Calculated properties

crystal, space group, system, functional, remark, result
product complex of the gas-phase ligand exchange Hf(N(CH3)2)4 + SiH2I2 → Hf(N(CH3)2)3I + SiH2IN(CH3)2, -, multiplicity = 1, r2SCAN-D4//ωB97X-D3(BJ), not checked against measurements, enthalpy at 298 K with respect to the infinitely separated reactants -133.6 kJ mol⁻¹
"HfO₂(1̄11) in its monoclinic phase, terminated by 2.3 terminal and 2.3 bridging OH per square nanometre, with OH then replaced by F at a density of 3.1 per square nanometre", -, "recoil ejection of HfF from the surface, 22.49 eV recoil along the outward surface normal applied to HfF as a unit, bridging ligands included, 6 Hf-O and 1 F-Hf surface bonds, Hf 2.66 Å beneath the topmost atom, 1.31 nm² supercell, T = 0 K, single MD trajectory", r2SCAN molecular dynamics, "may be off, as the trajectory didn't conserve energy well", "HfFO₂ desorption angle, measured from the normal as it comes clear 13 deg; in-plane COM kinetic energy of the outgoing HfFO₂ as it escapes the surface 0.17 eV; internal (rotational + vibrational) kinetic energy of the ejected HfFO₂ as it comes clear 0.54 eV; instantaneous kinetic energy of the substrate atoms as the HfFO₂ breaks clear 3.19 eV; maximum substrate atom displacement at the moment of HfFO₂ escape 2.18 Å"
hafnon (hafnium silicate), -, "Y–vacancy complex (Y_Hf–V_O), charge 0, spin 1/2, about Cs symmetry, nucleus: Si with 3 O at 1.61 to 1.62 Å, with the most spin", r2SCAN on HSE06 geometries, this charge is never the stable one, N↑ − N↓ in the atom's Voronoi cell 0.548 electrons
β-gallium(III) oxide, No. 12, "Be–Zr complex (Be_Ga–Zr_Ga), net charge +1, electron spin 1/2, host Ga sites with 4 bonds to O averaging 1.84 Å and 6 averaging 2.00 Å, symmetry close to C1", DD-PBE0 on HSE06 geometries, -, total net spin on beryllium atoms -0.01 electrons; total net spin on gallium atoms -0.01 electrons; total net spin on oxygen atoms 1.02 electrons; total net spin on zirconium atoms 0.00 electrons
adsorbed AlI₃ on the Al/Ni-terminated (110) surface of NiAl at a cyclopentadienyl precoverage of 3.7 nm⁻², -, lateral cell area: 1.64 nm², rev-vdW-DF2, this method missed its lab check on clean surfaces; an adsorbed state may be short-lived; it may split as it lands; the clean surface's cell may differ in width; it binds differently on the clean surface, ΔΔE_ads vs. clean surface (positive = weaker binding) 0.60 eV
monoclinic ZrO2, P21/c, "C on O's site next to Cl on O's site, charge +3, on the O site with 3 Zr at 2.05 to 2.16 Å, atom: Zr with 5 O at 2.04 to 2.21 Å, 1 Cl at 2.45 Å and 1 C at 2.52 Å, 2.2 Å from the defect", r2SCAN, -, ground-state q_Bader(Zr) 2.53 e; Zr Bader charge variation ΔQ with respect to the perfect lattice -0.13 e
extra Ni atom in organosilicate glass (SiCOH) with one methyl group to three Si, -, Fermi level at the middle of the band gap, PBEsol on r2SCAN geometries, not checked against measurements; the glass is a bond-switching model; a higher charge may be more stable, energetically favored charge state 0.00 e
elementary step OCCHCO* + * → CHCO* + CO* on Rh(100), -, -, harmonic transition-state theory on rev-vdW-DF2, this method missed its lab check on barriers, "log10 of the forward rate constant in s⁻¹ at 200 °C 11.4; log10 of the forward rate constant in s⁻¹ at 300 °C 11.8; log10 of the forward rate constant in s⁻¹ at 400 °C 12.1; log10 of the site-normalized backward rate constant in s⁻¹ at unit coverages, 300 °C 1.5"
4H-SiC (0001) bearing a single OH on each uppermost Si atom, -, "ordered monolayer of the silanetriol C6H8O3Si (O-H* + R-Si(OH)3 → O-Si(OH)2R* + H2O, R = phenyl)", r2SCAN+rVV10 on rev-vdW-DF2 geometries, "not checked against measurements; on the hexagonally stacked one of this polytype's two terraces; the silanes aren't cross-linked; a small difference, which magnifies errors", grafting energy per additional molecule between grafting densities of 3.49 and 4.07 nm⁻² (negative = favourable) 1.0 eV; grafting energy per additional molecule between grafting densities of 4.07 and 4.88 nm⁻² (negative = favourable) 3.4 eV
bixbyite indium(III) oxide, -, "Zn–H complex (Zn_In–Hᵢ), 6-coordinate In site, mean In–O bond length 2.19 Å, spin-only moments 1 μB (charge +1) and 0 μB (charge 0), charge +1 in a higher-lying local minimum", HSE06, the host itself traps this carrier about as well, (+1/0) donor level above the valence band 0.29 eV; donor ionization energy (+1/0) 2.32 eV
non-crystalline In-Ga oxide of metal composition In:Ga = 1:1, -, "In atom (bonded to 5 O; 3.93 Å from the defect) at an O vacancy with one H 4.3 Å away (charge -1; as H on metal; the missing O was bonded to 1 In and 2 Ga; the metals nearest to the vacant site are Ga at 1.6 Å, Ga at 1.7 Å, In at 1.8 Å, Ga at 2.7 Å and Ga at 4.2 Å)", r2SCAN, "such values missed their lab check, which had only other elements; a learned potential made the glass; metals trap two of the electrons, and in HSE06 such forms are almost never as stable as charge +1; the sign means little, as η is near 1", ¹¹⁵In NQCC (C_Q) 190 MHz; asymmetry parameter of the nuclear quadrupole interaction 0.90
hexagonal pentatitanium trisilicide, No. 193, "S hopping between interstitial positions, top of the minimum-energy path for diffusion along [001], 3 Ti in the first coordination shell of S", r2SCAN, -, q_Bader(S) -1.33 e; Bader atomic volume of sulfur 20.0 Å3
amorphous Si2N2O, -, "reaction Si-O + H2S → Si-SH + H-O of one molecule with one Si-O bond, lowest found in a search over such bonds", r2SCAN+rVV10, this method missed its lab check on reaction energies; a learned potential made the glass; the attacked bond doesn't fully break, "energy change on reaction, starting from the free gas and the gas-free glass (negative when favoured) -0.05 eV"
wurtzite GaN, P63mc, "vacancy of Ga next to interstitial F, net spin 1 μB at charge -1 and 0 μB at charge -2", DD-r2SCAN, such values missed their lab check, "energy released on relaxing charge state -1 from the equilibrium geometry of charge state -2 to its own 0.64 eV; Huang–Rhys factor in charge state -1, starting from the geometry of charge state -2 17; 1D effective phonon energy ħΩ, charge -1, -1/-2 CCD 32 meV; energy released on relaxing charge state -2 from the equilibrium geometry of charge state -1 to its own 0.70 eV; Huang–Rhys factor in charge state -2, starting from the geometry of charge state -1 18; 1D effective phonon energy ħΩ, charge -2, -1/-2 CCD 34 meV"
gaseous ZnEt(NEtMe), -, name: ethyl(ethylmethylamido)zinc, binary-encounter-Bethe (BEB) theory on Hartree-Fock orbitals with an ωB97M-V threshold, this method missed its lab check, maximum total electron-impact ionization cross section 19.0 Å²
hexagonal boron nitride, -, "C–O complex (C_N–O_N), at the measured lattice, charge +1, spin 1/2, about Cs symmetry, nucleus: N with 3 B at 1.43 to 1.46 Å, 2.53 Å from the atom with the most spin", PBEsol on HSE06 geometries, -, isotropic hyperfine parameter A_iso of ¹⁴N 0.25 MHz; nitrogen-14 anisotropic hyperfine parameter (A∥ − a)/2 1.53 MHz; ¹⁴N NQCC -0.54 MHz; N↑ − N↓ in the atom's Voronoi cell 0.030 electrons
"CH₂OH* on (CH₃)₃CN-precovered Mo(321), 3.0 (CH₃)₃CN nm⁻²", -, lateral cell area: 1.67 nm², optB88-vdW//rev-vdW-DF2, the same calculation in rev-vdW-DF2 missed its lab check on clean surfaces; the layer has a lower arrangement that the search missed; the search may have missed a lower arrangement of the layer; the clean surface's cell may differ in width, ΔΔE_ads vs. clean surface (positive = weaker binding) 0.06 eV
the reactant complex of the gas-phase ligand exchange MoCl5 + Al(C2H5)3 → Mo(C2H5)Cl4 + Al(C2H5)2Cl, -, doublet, ωB97M-V//ωB97X-D3(BJ), not checked against measurements, enthalpy at 298 K with respect to the infinitely separated reactants -40.6 kJ mol⁻¹
non-crystalline Ga-Zn oxide of metal composition Ga:Zn = 1:1, -, "Ga atom (bonded to 4 O; 3.83 Å from the defect) at interstitial H (charge -1; as H on metal; nearest metals Zn at 1.7 Å, Zn at 1.8 Å, Zn at 2.3 Å, Zn at 2.4 Å and Zn at 2.7 Å)", r2SCAN, "not checked against measurements; a learned potential made the glass; usually not the lowest form at this charge; includes a lasting rearrangement of the glass; without the cell's charged background, about 0.2 eV higher per unit of positive charge; with the core hole its sign may differ", "initial-state contribution to the Ga 1s binding energy shift from the average over Ga atoms in the defect-free film 0.08 eV; ΔE_B(Ga 1s, initial state) with respect to the same site in the defect-free cell 0.05 eV"
Si₃Ge (space group P-4m2) in which Mn replaces 6.25% of the Ge atoms (7.5×10²⁰ cm⁻³), -, "ordered-alloy model without spin-orbit coupling, periodic arrangement of neutral dopant atoms, undoped bulk r2SCAN cell dimensions", HSE06 on r2SCAN geometries, "not checked against measurements; unreliable, as the coarse k-mesh may polarize the carriers falsely; its carriers are neither clearly free nor bound", magnetic moment per dopant atom 3 μB; local magnetization on Mn 3.83 μB; spin moment on the atoms adjacent to Mn -0.40 μB
amorphous phase of In-Ga-Zn-O with 10:1:1 cation stoichiometry, -, "O atom (bonded to 4 In; 3.58 Å from the defect) at an O vacancy with one H 3.3 Å away (charge -1; as H on metal; the missing O was bonded to 2 Ga and 1 Zn; the metals nearest to the vacant site are Ga at 1.6 Å, In at 2.0 Å, Ga at 2.2 Å, Zn at 3.3 Å and In at 3.7 Å)", r2SCAN, "such values missed their lab check; a learned potential made the glass; it may ionize in a larger cell; metals trap two of the electrons, and in HSE06 such forms are almost never as stable as charge +1; includes a lasting rearrangement of the glass", nuclear quadrupole coupling constant C_Q of ¹⁷O -1.89 MHz; asymmetry parameter of the nuclear quadrupole interaction 0.64
additional iridium atom in the amorphous MgAl₂O₄ matrix, -, "q = +2, E_F = E_g/2 above the VBM, average of the lowest-energy sites of all cells", r2SCAN+rVV10 on r2SCAN geometries, not checked against measurements; a learned potential made the glass, solution energy referenced to bulk Ir 5.01 eV; solution energy referenced to the isolated Ir atom -2.57 eV
"θ-TaN(0001), with a full layer of NH in the places of the next N", -, "band of the antisymmetric Ta-N stretch of NH bonded to three Ta (mixed with the skeletal bend at NH bonded to three Ta; the higher in wavenumber of 2 such; 7 modes per cell), A_cell = 0.9 nm²", r2SCAN+rVV10, an idealized termination, average length of the stretching bonds 2.094 Å; longitudinal Cartesian force constant between the bonded atoms 8.3 eV/Å²
F at the S site of monolayer PdS₂ in the pentagonal phase (free-standing), -, -, r2SCAN+rVV10, such values missed their lab check, acceptor ionization energy (0/-1) 1.29 eV; (0/-1) acceptor level below the conduction band 0.15 eV; absolute (0/-1) transition level (vacuum level = 0) -4.46 eV